Computed values

1. GeSeS (Pmm2), at 600 K: r2SCAN+rVV10 lattice contribution to the thermal conductivity along a within one grain of size 100 nm 10 W m⁻¹ K⁻¹, phonon thermal conductivity in the b direction inside one 100 nm grain 7.5 W m⁻¹ K⁻¹, intragranular κ_lat along the c axis (grain size 100 nm) 0.40 W m⁻¹ K⁻¹
2. monoclinic NbS₄ (C2/c), temperature: 300 K: r2SCAN+rVV10 lattice contribution to the thermal conductivity along a within one grain of size 100 nm 8.1 W m⁻¹ K⁻¹, phonon thermal conductivity in the b direction inside one 100 nm grain 0.75 W m⁻¹ K⁻¹, intragranular κ_lat along the c axis (grain size 100 nm) 0.95 W m⁻¹ K⁻¹
3. xenotime-type scandium orthophosphate, temperature: 600 K: r2SCAN meta-GGA lattice contribution to the thermal conductivity along a within one grain of size 100 nm 5.7 W m⁻¹ K⁻¹, phonon thermal conductivity in the b direction inside one 100 nm grain 5.7 W m⁻¹ K⁻¹, intragranular κ_lat along the c axis (grain size 100 nm) 9.2 W m⁻¹ K⁻¹
4. Gd3SbO3 (C2/m), at 600 K: r2SCAN meta-GGA lattice contribution to the thermal conductivity along a within one grain of size 100 nm 0.98 W m⁻¹ K⁻¹, phonon thermal conductivity in the b direction inside one 100 nm grain 1.6 W m⁻¹ K⁻¹, intragranular κ_lat along the c axis (grain size 100 nm) 0.96 W m⁻¹ K⁻¹